Calculated properties

| Crystal | Space group | System | Method | Remark | Formation energy [eV] |
|---|---|---|---|---|---|
| LaScPd2 | P4/mmm, no. 123 | neutral antisite Pd on the Sc sublattice (Pd_Sc), relative to the pure elements, supercell of 32 atoms | r2SCAN+SOC | - | 0.93 |
| hcp Mg | P6_3/mmc, no. 194 | neutral interstitial H atom (H_i), relative to the pure elements, supercell of 36 atoms | PET-OMat-S (machine-learned potential) | - | 0.19 |
| Hf2SnSb3 | P-4m2, no. 115 | neutral Sb-site vacancy (V_Sb) (8-fold site), relative to the pure elements, supercell of 24 atoms | GGA-PBEsol | - | 0.68 |
| MgCdZnO3 | C2/m | neutral Cd-on-Mg antisite, 36-atom cell, from the pure elements | r²SCAN | - | 3.37 |
| TaW3S5Se3 | Pm, no. 6 | neutral S-site vacancy (V_S) (site 5 of 5), relative to the pure elements, supercell of 24 atoms | HSE06+D3(BJ) | doubtful: it includes the strain energy of another functional's geometry | 3.54 |
| Hf5CuZn4 | P4/mmm | neutral Hf vacancy (site 1 of 3), 40-atom cell, from the pure elements | BEEF-vdW | doubtful: it includes the strain energy of another functional's geometry | 1.53 |
| BaTiO3 | C2/m, no. 12 | neutral O-site vacancy (V_O) (site 2 of 3), relative to the pure elements, supercell of 30 atoms | HSE | - | 5.72 |
| ordered InSn0.5Ge0.5Te2 | P2/m, no. 10 | neutral Ge-site vacancy (V_Ge), relative to the pure elements, supercell of 32 atoms | GGA-PBEsol | - | 0.18 |
| Hf4TaSSe9 | P1 | neutral Se vacancy (site 5 of 9), 30-atom cell, from the pure elements | r2SCAN+D3(BJ) | - | 3.44 |
| Ti2Ir2NiCuAl2 | P-4m2, no. 115 | neutral antisite Ni on the Al sublattice (Ni_Al), relative to the pure elements, supercell of 32 atoms | r2SCAN+rVV10 | - | 1.76 |
| BeCu2GeTe4 | I-4, no. 82 | neutral interstitial F atom (F_i), relative to the pure elements, supercell of 40 atoms | r2SCAN+SOC | doubtful: it includes the strain energy of another functional's geometry | -2.87 |
| SrAuSi | P3m1, no. 156 | neutral Au-site vacancy (V_Au), relative to the pure elements, supercell of 54 atoms | r2SCAN+D4+SOC | doubtful: it includes the strain energy of another functional's geometry | 2.42 |
| Ba2MgF6 | P-3m1, no. 164 | neutral interstitial O atom (O_i), relative to the pure elements, supercell of 27 atoms | GGA-PBEsol | - | 3.20 |
| CaCuO2 | Cmcm, no. 63 | neutral Cu-site vacancy (V_Cu), relative to the pure elements, supercell of 32 atoms | N12 | doubtful: it includes the strain energy of another functional's geometry | 1.13 |
| Mg2TiSiN4 | Pmn2_1, no. 31 | neutral interstitial He atom (He_i), relative to the pure elements, supercell of 32 atoms | HSE | doubtful: it includes the strain energy of another functional's geometry | 1.40 |
| MgLa2CBi | P4/mmm | neutral Mg vacancy, 40-atom cell, from the pure elements | r²SCAN | doubtful | 0.46 |
| Zr5Cu3 | P4/mmm, no. 123 | neutral Cu-site vacancy (V_Cu) (12-fold site), 32-atom supercell, Cu-rich conditions | r²SCAN | doubtful: the cells may differ in a second way, such as a distortion that only some of them made, so their differences needn't come from the stated change | 1.10 |
| KSrRhH6 | F-43m, no. 216 | neutral native H interstitial (H_i), relative to the pure elements, supercell of 36 atoms | PET-OMat-S+D3(BJ) (machine-learned potential) | - | 1.15 |
| PbCo2F6 | P-31m, no. 162 | neutral F-site vacancy (V_F), relative to the pure elements, supercell of 27 atoms | HSE | doubtful: it includes the strain energy of another functional's geometry | 6.21 |
| Hf2NbAg | P4/mmm | neutral Hf-on-Nb antisite, 32-atom cell, from the pure elements | MACE-MPA-0 (machine-learned potential) | - | 0.32 |
| MgZrPdAg | F-43m, no. 216 | neutral antisite Mg on the Zr sublattice (Mg_Zr), relative to the pure elements, supercell of 32 atoms | rev-vdW-DF2 | doubtful: it includes the strain energy of another functional's geometry | -0.01 |
| Sr4ZnIn | P4/mmm, no. 123 | neutral Sr-site vacancy (V_Sr) (13-fold site), relative to the pure elements, supercell of 24 atoms | r²SCAN | - | 1.53 |
| SrTiPt2Al | I-4m2, no. 119 | neutral Al-site vacancy (V_Al), relative to the pure elements, supercell of 25 atoms | PET-OMAD-S (machine-learned potential) | - | 2.50 |
| MgMnSn4 | Fmmm, no. 69 | neutral Mn-site vacancy (V_Mn), relative to the pure elements, supercell of 24 atoms | GGA-PBEsol | - | 0.67 |
| Ti7Al | Fm-3m, no. 225 | neutral Ti-site vacancy (V_Ti) (next to 12 Ti), 32-atom supercell, Al-rich conditions | HSE | doubtful: it includes the strain energy of another functional's geometry | 1.83 |
| GaAl6P3As4 | Imm2, no. 44 | neutral Al-site vacancy (V_Al) (site 1 of 6), relative to the pure elements, supercell of 28 atoms | r2SCAN+D4 | - | 4.55 |
| Sc3Sb2S | P-3m1, no. 164 | neutral antisite Sb on the Sc sublattice (Sb_Sc) (next to 6 Sb), relative to the pure elements, supercell of 24 atoms | AM05 | doubtful: it includes the strain energy of another functional's geometry | 3.02 |
| Fe3Pt13 | Amm2, no. 38 | neutral Pt-site vacancy (V_Pt) (site 1 of 7), 32-atom supercell, Fe-rich conditions | r²SCAN | doubtful: it includes the strain energy of another functional's geometry | 0.76 |
| MgZn6Te7 | R3m, no. 160 | neutral Zn-site vacancy (V_Zn) (site 6 of 6), relative to the pure elements, supercell of 42 atoms | r²SCAN | - | 2.71 |
| ordered ZnS0.25Se0.75 | I-42m, no. 121 | neutral Se-site vacancy (V_Se) (site 2 of 2), relative to the pure elements, supercell of 32 atoms | GGA-PBEsol | - | 3.40 |
| Y3PtAu2In3 | P31m, no. 157 | neutral antisite Y on the In sublattice (Y_In), relative to the pure elements, supercell of 27 atoms | HSE | doubtful: it includes the strain energy of another functional's geometry | 0.49 |
| Mg3Si2 | P4/mbm | neutral Mg vacancy (4-fold site), 40-atom cell, Si-rich | PET-OMAD-S (machine-learned potential) | - | 0.99 |